Calculated properties

- La2Pd3Zn6 (space group #157): r2SCAN+SOC electronic density of states near the Fermi level (within about 0.4 eV) 0.477 states/eV per atom
- ordered TaW0.5Mo0.5 (space group #99), (110) facet, 4.5 Å film: GGA-PBEsol γ_surf 3.08 J/m²
- Pd3Tl2Se2 (space group #166): GGA-PBEsol elastic constant C33 96.94 GPa, elastic constant C44 17.61 GPa, isotropic Poisson ratio (VRH) 0.366, longitudinal wave speed cL in a polycrystal 2.984 km/s, polycrystalline transverse sound velocity 1.373 km/s, θD from the mean sound velocity 168.9 K
- Nb2CrMo3 (space group #166): r2SCAN meta-GGA mean atomic volume 16.3 Å3/atom
- FeNiCu2 (space group #99), (110) facet, 5.3 Å film: r2SCAN meta-GGA calculated band gap 0.00 eV
- VMo (space group #221), (110) facet, 8.6 Å film: vdW-DF3-opt2 γ_surf 2.98 J/m²
- RhIr8 (space group I4/mmm): GGA-PBEsol density 21.60 g/cc, mean NN distance 2.699 Å, unit-cell parameter a 8.119 Å, c-axis length 3.827 Å, average distance between Ir and its 12 nearest neighbours 2.706 Å
- Rh3Zn2Sb (space group #164), (11-20) facet, 8.7 Å film: WC (remark: doubtful: it includes the strain energy of another functional's geometry) γ_surf 1.55 J/m²
- Ge7Si2C3 (space group #8), neutral silicon-on-germanium antisite (site 4 of 7), 36-atom cell, from the pure elements: PET-OMAD-S (machine-learned potential) formation energy -0.56 eV
- ordered InTe0.5Se0.5 (space group #8), arsenic-for-selenium substitution, 1 in 9: HSE06+D3(BJ) (remark: doubtful) net μ_spin per cell 0.500 μ_B, highest spin magnetic moment among all atomic sites 0.103 μ_B
- BaAu2InSn (space group I-4m2), (100) surface, 4.6 Å film: r2SCAN meta-GGA WF 3.58 eV
- half-Heusler TmPtSb: PBEsol+U+SOC electronic density of states near the Fermi level (within about 0.2 eV) 0.913 states/eV per atom, highest spin magnetic moment among all atomic sites 1.766 μ_B, maximum on-site orbital magnetic moment (absolute value) 1.921 μ_B
- Ba2Pt2Ga2SnPbGe2 (space group #5): r2SCAN meta-GGA density 8.847 g/cc, mean NN distance 2.734 Å, unit-cell parameter a 6.691 Å, unit-cell edge length b 10.63 Å, c-axis length 6.733 Å, interaxial angle β in the conventional cell 90.67 deg
- PtSnMoS6 (space group P312), sheet, 1 layer: HLE17 calculated lowest direct bandgap 0.510 eV
- Co4PtNi15 (space group #123), palladium-for-cobalt substitution (site 2 of 2), 25% Pd: GGA-PBEsol electronic density of states near the Fermi level (within about 0.4 eV) 1.375 states/eV per atom, spin polarisation near the Fermi level -64.63 %, net μ_spin per cell 15.42 μ_B, highest spin magnetic moment among all atomic sites 1.816 μ_B
- Ba2CaAg2S4 (space group #12), (010) facet, 6.1 Å film: SOGGA CBM depth below vacuum 3.22 eV